CaF2 [Fm-3m], interstitial Ni diffusion, path: the lowest for long-range travel, charge +2; DFT (r2SCAN) (remark: a rival form or path lies close; the supercell may bias an open shell's anisotropy; not checked against measurements); migration barrier at a hydrostatic volume change of -1.5% 2.333 eV; migration barrier at a hydrostatic volume change of +1.5% 2.124 eV; migration barrier at -2% biaxial strain in the (001) plane in the most favourable orientation 2.321 eV; migration barrier at +2% biaxial strain in the (001) plane in the most favourable orientation 1.959 eV; migration barrier at -1% strain under uniaxial stress along [110] in the most favourable orientation 2.212 eV; migration barrier at +1% strain under uniaxial stress along [110] in the most favourable orientation 2.148 eV